ZrNiSi4 in R-3m / MACE-MPA-0 (machine-learned potential) / elastic tensor component C44 77.88 GPa
ordered Hg₀.₅Zn₀.₅S in P6₃mc, #186 / PET-OMAD-S (machine-learned potential) / elastic tensor component C44 20.88 GPa / VRH Poisson's ratio 0.343 / polycrystalline longitudinal sound velocity 3.931 km s⁻¹ / isotropic aggregate V_S 1.922 km s⁻¹ / elastic-constant Debye temperature T_D 229.1 K
anatase HfO₂ / PET-MAD-S 1.6 (machine-learned potential) / elastic tensor component C44 15.27 GPa
La₃YO₄Cl₄ in I4mm, #107 / MACE-MPA-0 (machine-learned potential) / elastic tensor component C44 6.02 GPa / VRH Poisson's ratio 0.365
SnGe₂C in P6̄m2, #187 / PET-OMAD-S (machine-learned potential) / elastic tensor component C44 46.20 GPa
ZnSe in P6₃mc, #186, with the lattice vectors of ZnS / PET-OMAD-S (machine-learned potential) / elastic tensor component C44 20.14 GPa
Li₂AgSn in Fm3̄m, #225 / LDA / elastic tensor component C44 51.66 GPa / VRH Poisson's ratio 0.320
Zn₂HgS₃ in P3m1, #156 / MACE-MPA-0 (machine-learned potential) / elastic tensor component C44 19.52 GPa
Sc₅TiN₆ in P3̄m1, #164 / PET-OMat-S (machine-learned potential) / elastic tensor component C44 152.3 GPa / VRH Poisson's ratio 0.191 / polycrystalline longitudinal sound velocity 9.656 km s⁻¹ / isotropic aggregate V_S 5.970 km s⁻¹ / elastic-constant Debye temperature T_D 877.4 K
Au in Fm-3m / GGA-PBE / elastic tensor component C44 27.77 GPa [experiment: C44 42 GPa (fcc, 298 K)]
Nb5CN4 in P-6m2 / MACE-MPA-0 (machine-learned potential) / elastic tensor component C44 99.77 GPa
ordered Sn₀.₂Si₀.₃Ge₀.₅ in I4̄m2, #119 / GFN1-xTB (tight binding) / elastic tensor component C44 32.97 GPa / VRH Poisson's ratio 0.319 / empirically estimated Vickers hardness 4.482 GPa / polycrystalline longitudinal sound velocity 4.939 km s⁻¹ / isotropic aggregate V_S 2.545 km s⁻¹ / elastic-constant Debye temperature T_D 290.9 K